Rb2KAg3Sb2 in R-3m, +2% biaxial strain in the (10-10) plane, other dimensions held
functional: PBEsol
remark: doubtful
effective mass of electrons: 0.34 m₀

CoGeO$_{3}$ in R32
functional: r²SCAN+rVV10
magnetic moment: 0.6 μB per atom